Simulation summary

rev-vdW-DF2 predicts that NO-covered Al/Ru-terminated RuAl(110) (1.01 nm² cell) (remark: not checked against measurements; lies above a mixture of thinner and denser layers in rev-vdW-DF2) has a mean adsorption energy per adsorbate (negative if bound) (14.8 per nm²) of -1.81 eV.